{"compound": "alpha-Al2O3", "space_group": "R-3c, No. 167", "system": "(C_O + C_O) complex, in its lowest form at each charge", "method": "HSE", "remark": "the supercell may bias an open shell's anisotropy; not checked against measurements", "slope of the formation energy with tensile biaxial strain in the (001) plane (charge 0) [meV/%]": -299, "slope of the formation energy with tensile strain under uniaxial stress along [100] (charge 0, minimum over orientations) [meV/%]": -136, "slope of the formation energy with tensile strain under uniaxial stress along [100] (charge 0, maximum over orientations) [meV/%]": -65}
{"compound": "N2O adsorbed on Mo(110) already carrying 4.5 N(CH3)2 adsorbates per square nanometre", "system": "1.12 nm² cell", "method": "RPBE//rev-vdW-DF2", "remark": "the same calculation in rev-vdW-DF2 missed its lab check on clean surfaces; an adsorbed state may be short-lived; it may split as it lands", "adsorption energy (negative if bound) [eV]": -0.91}
{"compound": "gas-phase conversion of Ti(CH3)Cl3 to Ti(SiCl3)(CH3)Cl2 via silylation by Si2Cl6 with release of SiCl4", "method": "PW6B95-D3(BJ)//ωB97X-D3(BJ)", "remark": "not checked against measurements", "activation enthalpy at 298 K (from separated reactants, singlet path) [kJ/mol]": 183.8}
{"compound": "amorphous gallium zinc oxide with an atomic Ga:Zn ratio of 2:1", "system": "O atom (bonded to 2 Ga and 1 Zn; 2.70 Å from the defect) at an O vacancy with one H 4.1 Å away (charge -1; as H on metal; the missing O was bonded to 2 Ga and 1 Zn; the metals nearest to the vacant site are Zn at 1.3 Å, Ga at 1.4 Å, Ga at 2.5 Å, Ga at 3.3 Å and Ga at 3.7 Å)", "method": "r²SCAN", "remark": "such values missed their lab check; a learned potential made the glass; metals trap two of the electrons; includes a lasting rearrangement of the glass", "quadrupole coupling C_Q of ¹⁷O [MHz]": 4.85, "field-gradient asymmetry η": 0.61}